With revTPSS, we obtain for SrMgSe2 in P4/mmm (remark: doubtful: it includes the strain energy of another functional's geometry) a ΔEf of -1.62 eV/atom.
With LDA, we obtain for a Vac_S^0 center (next to 3 Cd and 1 Hg) in Cd2HgS2Se in Cm, No. 8 (periodic cell with 36 atoms) an average displacement of first-nearest-neighbor atoms away from the defect site of -0.346 Å and a largest displacement of a host atom of 1.219 Å.
Calculations on Sn2GeSi in Fmm2 with GGA-PBEsol yield an a-axis lattice constant of 5.275 Å, a unit-cell parameter b of 11.22 Å, a unit cell dimension c of 5.946 Å, a calculated density of 6.380 g/cc, an average nearest-neighbor distance of 2.610 Å and a minimum distance between any two atoms of 2.486 Å.
Calculations on Au substituting for Pd in Pt3PdSi2 in C222 (1 in 4) with GGA-PBE yield a N(E) within ~0.4 eV of EF of 0.307 states/eV per atom.
Calculations on zincblende AlAs(110) in F-43m, No. 216 (film 4.0 angstroms in thickness) with r²SCAN yield a calculated bandgap energy of 2.33 eV. In the lab, bulk AlAs (zincblende, F-43m) shows a band gap of 2.15 eV (298 K).
Calculations on TaSiC2 in R3m, No. 160 with RPBE yield a N(E) within ~0.2 eV of EF of 0.382 states/eV per atom and a ⟨vF⟩ of 3.676 10⁵ m/s.
Calculations on Zr substituting for Ga in Al3GaO6 in R3 (1 in 4) with GGA-PBEsol yield a ΔE_sub of -0.45 eV.
Calculations on a Ta_Mo center in WMoN2 in P63/mmc, No. 194 (1 in every 8 substituted) with GGA-PBE yield a N(E) within ~0.4 eV of EF of 0.364 states/eV per atom.
With SCAN, we obtain for beta-Li2SO4(100) in P21/c, No. 14 (film 8.1 angstroms in thickness) a valence band maximum below the vacuum level of 7.52 eV.
With GGA-PBEsol, we obtain for Ti3Ta2Ru5 in P2/m, No. 10 a ΔEf of -0.58 eV/atom.
With HSEsol, we obtain for the (110) surface of TiWTe8 in P422 (9.1 Å film) (remark: doubtful: the step to a band edge, which was taken from another method's bands, may not hold here) a valence band maximum below the vacuum level of 4.14 eV.
Calculations on Li3NbS4 in P-43m, No. 215 with PET-OMAD-S (machine-learned potential) yield a Hill shear modulus of 5.87 GPa, a Hill-averaged Young's modulus of 14.91 GPa, a C11 of 29.17 GPa, a C12 of 1.58 GPa, a C44 of 3.03 GPa and a νH of 0.269.
With rSCAN, we obtain for an O_i^0 center in NaAlSi in P4/nmm, No. 129 (24 atoms per supercell, pure elements as reference) (remark: doubtful: it includes the strain energy of another functional's geometry) an energy of formation of -3.58 eV.
With r²SCAN+D3(BJ), we obtain for an isolated sheet of Ga4TeSe3 in P2/m, No. 10 (number of layers: 2) a cleaving energy of 0.26 J m-2.
Calculations on Co3PdSi4 in R3, No. 146 with SevenNet-l3i5 (machine-learned potential) yield a ΔEf of -0.53 eV/atom.
Calculations on CdHfCl6 in R3, No. 146 with GGA-PBE (remark: doubtful: it includes the strain energy of another functional's geometry) yield a ΔEf of -1.64 eV/atom.